Computed values

Formula	Space group	Case	Theory	Remark	Result
ScOs2Si2 (scandium osmium silicide)	I4/mmm, tetragonal	-	r²SCAN	-	volume per atom 15.9 Å³/atom
CaMn2As2 (calcium manganese arsenide)	P-3m1, trigonal	-	HSE	-	calculated minimum direct band gap 2.16 eV
InCrO3 (indium chromium oxide)	R-3, rhombohedral	-	r2SCAN+U+rVV10	-	minimum splitting between the top two valence bands near the VBM 0.13 eV; minimum eigenvalue of the hole effective-mass tensor 2.10 m0; effective hole mass mh* along the direction of largest mass 3.11 m0; splitting between the top two valence bands at the VBM 0.37 eV
Ge1 Li2 Te2	Pmn21, orthorhombic	gap: HSE06, wavelength: 1550, thickness: 500	r2SCAN+rVV10 with independent particles and HSE06's gap	-	spread of the absorption onset energy E_onset between polarisations 0.33 eV; abs. coeff. (1550 nm) 0.00 per μm; photovoltaic efficiency limit for an absorber thickness of 500 nm 31.1 %; electronic contribution to the relative permittivity at the independent-particle level 15.14
LuBO3	C2/m	-	r²SCAN	without LO-TO splitting	top zone-centre optical mode 1241 cm^-1
Li6NiSi2	R-3m	-	r²SCAN	-	density 1.84 g/cm3; cohesive energy per atom 2.80 eV/atom; total density of states (TDOS) at EF 0.273 per eV per atom
CsCdF3 (cesium cadmium fluoride)	P63/mmc, hexagonal	-	HSE	-	calculated minimum direct band gap 6.17 eV
K1 Rb1 Se2 Te1	Cmc21, orthorhombic	-	r²SCAN	-	formation enthalpy -0.98 eV/atom